First-principles data

## bare W(100), one impact of a neutral 15 eV He atom, incident along the normal, on a line that passes 0.77 Å from W at the top and 1.23 Å from W 1.5 Å below the top, slab at 0 K, depths below the host's highest atom, negative above it
r2SCAN molecular dynamics results
remark: one trajectory, not a mean
projectile's kinetic energy 16.9 fs into the simulation: 11.79 eV
projectile's kinetic energy 22.3 fs into the simulation: 10.31 eV
projectile's kinetic energy 28 fs into the simulation: 13.75 eV
projectile's kinetic energy 30.5 fs into the simulation: 13.99 eV
projectile's kinetic energy 35.5 fs into the simulation: 14.12 eV

## bare Si(100), with buckled dimers (p(2×2)), one impact of a neutral 50 eV Ar atom, incident at 75° from the normal, on a line that passes 1.56 Å from Si at the top and 1.55 Å from Si 0.7 Å below the top, slab at 0 K, depths below the host's highest atom, negative above it
r2SCAN molecular dynamics results
remark: one trajectory, not a mean
projectile's kinetic energy 132.9 fs into the simulation: 43.87 eV

## clean Pt(111), one impact of a neutral 6.8 eV Xe atom, incident at 30° from the normal, on a line that passes 0.92 Å from Pt at the top and 1.86 Å from Pt at the top, slab at 0 K, depths below the host's highest atom, negative above it
r2SCAN molecular dynamics results
remark: one trajectory, not a mean
projectile's kinetic energy 1.3 fs into the simulation: 6.80 eV
projectile's kinetic energy 24.1 fs into the simulation: 6.85 eV
projectile's kinetic energy 44.5 fs into the simulation: 6.85 eV
projectile's kinetic energy 65.2 fs into the simulation: 6.53 eV
projectile's kinetic energy 86.9 fs into the simulation: 5.15 eV
projectile's kinetic energy 113.9 fs into the simulation: 1.72 eV

## bare monoclinic HfO2(-111), one impact of a neutral 25 eV Ar atom, incident along the normal, aimed at a point 0.1 Å from the middle of the widest gap between the top atoms, on a line that passes 0.30 Å from O 2.0 Å below the top and 1.78 Å from Hf 1.5 Å below the top, slab at 0 K, depths below the host's highest atom, negative above it
r2SCAN molecular dynamics results
remark: one trajectory, not a mean
projectile's kinetic energy 1.2 fs into the simulation: 25.04 eV
projectile's kinetic energy 7.1 fs into the simulation: 24.99 eV
projectile's kinetic energy 13 fs into the simulation: 24.61 eV
projectile's kinetic energy 19 fs into the simulation: 23.23 eV
projectile's kinetic energy 25.4 fs into the simulation: 18.82 eV
projectile's kinetic energy 33.2 fs into the simulation: 6.98 eV